step Si₃H₈* + Br* -> SiH₃SiH₂SiH₂* + HBr* over Sc/Si-terminated ScSi(010), axes c < a < b | optB88-vdW//rev-vdW-DF2 (remark: the same calculation in rev-vdW-DF2 missed its lab check; no saddle, and the path may rise further) | energy of the proposed path's top above the separately adsorbed reactants: 2.91 eV
monolayer MoS₂ capped with amorphous HfO₂, O atom (bonded to 1 O at 1.46 Å and 2 Hf at 2.25 to 2.26 Å; 0.0 Å from the defect's centre; 1.5 Å into the amorphous HfO2 from the interface) at an O dangling bond (backed by three Hf) (charge +1; 1.5 Å into the amorphous HfO2 from the interface) in a stack | HSE06 ΔSCF on HSE06+D3(BJ) geometries (remark: atoms' shifts narrowly missed their lab check; one small model of the interface; the defect has rebonded away from its first site) | core-level O 1s binding-energy shift (relative to the mean line inside the amorphous HfO2 without the defect): 2.81 eV